Ni6Al5In4 (R3) by PBEsol (remark: doubtful: it includes the strain energy of another functional's geometry) => energy of mixing from Ni2In3 and Ni2Al3 in the P-3m1 structure 40.26 meV/atom